First-principles data

## tetragonal GeWO5 (I4mm), under an applied pressure of 8 GPa
PBE results
remark: doubtful
reciprocal of the direction-averaged inverse hole effective mass: 1.433 mₑ